Simulation summary

r2SCAN+rVV10 run on HfGdF7 in P2_1 finished: shear modulus G = 30 GPa, E-modulus = 69 GPa
r2SCAN meta-GGA run on Pt3NiLaB in P6/mmm finished: calculated density = 13.87 g/cm3, atomization energy per atom = 6.07 eV atom⁻¹, N(EF) = 0.37 per eV per atom
OFR2 run on TiZrAs in I4/mmm finished: heat of formation = -1.06 eV atom⁻¹
HSE06 hybrid DFT run on Ag2MgSiTe4 in I-42m finished: calculated bandgap energy = 1.43 eV